First-principles data

Task: estimate the DD-PBE0 result for V_O defect in amorphous InGaZnO4 generated with a cooling rate of 3 K/ps (mean value over the sites) (remark: a learned potential made the glass; may be too deep; leaves out levels buried in the valence band, so may be too shallow; some of its traps are shallow in r2SCAN, and may ionise in a larger cell).
Answer: occupied Kohn-Sham defect level with respect to the conduction band edge, charge 0 -2.31 eV

Q: What does rev-vdW-DF2//r2SCAN+rVV10 give for the etch step (*O)3Ti(OH) + HF(g) → (*O)3TiF + H2O(g) (HF replacing OH; Ti in place of the reacting Si atom) on hydroxylated α-cristobalite SiO2(101) (4.9 OH/nm², single silanols) (simulation box with 1.63 nm² in-plane area) (remark: not checked against measurements)?
A: The E(separated products) − E(separated reactants) is -0.39 eV, the reaction energy from separated reactants to adsorbed products is -1.06 eV and the desorption energy of the gas-phase product is 0.67 eV.

Task: estimate the HSE06 ΔSCF on r2SCAN+rVV10 geometries result for a surface Hf atom (bonded to 6 O, and to Br of the adsorbate; 1.9 Å below the adsorbate-free surface's top heavy atom) beside the adsorbed product of the step O-HfBr3* + H2O → O-HfBr2(OH)* + HBr (earlier: HfBr4 binds at O-H and loses Br as HBr) on HfO2(-111) (monoclinic, hydroxylated, 2.3 terminal OH nm⁻² + 2.3 bridging OH nm⁻²) (surface concentration Γ = 0.76 nm⁻²) (remark: its lab check passed, but had no case like this; the product may have lower forms; less sure for a transition metal in a compound).
Answer: ΔE_B(Hf 4f7/2) relative to the substrate line 0.16 eV